Calculated properties

With r2SCAN+rVV10, we obtain for perovskite SrTiO3 with 1 La for Sr and 1 Sc for Ti in 8 formula units (one quasi-random cell, stress-free, space group R3, pseudocubic axes a ≤ b ≤ c) (remark: not checked against measurements; the cell is polar, so this may be a frozen ferroelectric's response; omits the quantum motion that keeps real SrTiO3 non-polar; includes local shifts around the defects) a formal-charge ionic polarization of 13.2 μC/cm².
Calculations on perovskite SrTiO3 with 4 Sr replaced by Ca in a supercell of 8 formula units (single SQS, (110) film under -2% biaxial strain, space group Pm, pseudocubic axes a ≤ b) with r2SCAN+rVV10 (remark: not checked against measurements; the perovskite cell's tilts and polarity may come from its cation order; for one orientation of the dopants; the cell is polar, so this may be a frozen ferroelectric's response; omits the quantum motion that keeps real SrTiO3 non-polar; includes local shifts around the defects) yield a formal-charge ionic polarization of 23.7 μC/cm².
With PBEsol, we obtain for perovskite SrHfO3 with 2 Ga for Hf and 1 O vacancy in 8 formula units (lowest arrangement found, stress-free, space group Amm2, pseudocubic axes a ≤ b ≤ c) (remark: not checked against measurements; the cell is polar, so this may be a frozen ferroelectric's response; its symmetry isn't settled; includes local shifts around the defects) a formal-charge ionic polarization of 1.2 μC/cm².
Calculations on perovskite SrTiO3 with 3 Sr replaced by Ba in a supercell of 4 formula units (lowest arrangement found, (001) film at 0% biaxial strain, space group Pm, pseudocubic axes a ≤ b) with LDA (remark: not checked against measurements; for one orientation of the dopants; the cell is polar, so this may be a frozen ferroelectric's response; omits the quantum motion that keeps real SrTiO3 non-polar; includes local shifts around the defects) yield a formal-charge ionic polarization of 15.2 μC/cm².